Simulation summary

LAK on r²SCAN geometries predicts that an O atom (bonded to 2 In, 1 Ga and 1 Zn at 1.85 to 2.26 Å) in non-crystalline InGaZnO4 formed by cooling at 3 kelvin per picosecond (pristine, quenched model 1) (remark: such values missed their lab check; a learned potential made the glass) has an oxygen-17 quadrupolar coupling C_Q of -3.66 MHz.